* ordered Zr0.5Ti0.5Se2 in P2/m: DFT-r2SCAN density of electronic states g(E) within roughly 0.2 eV on either side of the Fermi level 0.129 states/eV per atom
* TaN in P-62m, (10-10) surface, 7.5 Å film: DFT-PBEsol density of electronic states g(E) within roughly 0.2 eV on either side of the Fermi level 0.376 states/eV per atom